Computed values

Crystal; Space group; Case; Method; Remark; Result
Ru2Al3; I4/mmm; substitutional palladium impurity at the ruthenium site, 1 out of 18; r²SCAN+SOC; doubtful: it includes the strain energy of another functional's geometry; substitution energy -0.34 eV
Ti2Nb8Ge3Si3; P1; neutral germanium antisite on the niobium site (site 2 of 4), 32-atom supercell, referenced to the pure elements; DFT-PBEsol; -; defect formation energy 1.77 eV
ordered Zr0.5Ti0.5Te2; P2/m; substitutional tin impurity at the tellurium site (next to 1 Ti and 2 Zr), 1 out of 16; optPBE-vdW; doubtful: it includes the strain energy of another functional's geometry; substitution energy 1.84 eV
Yb3Pd4; R-3; -; r²SCAN+D3(BJ)-ATM; -; density of states within about 0.4 eV of the Fermi level 6.844 states/eV per atom